DFT results

| formula | system | method | calculated VBM–CBM gap [eV] |
|---|---|---|---|
| alpha-zirconium nitride iodide | two-dimensional crystal, 2 layers | PBE0@PBE | 3.20 |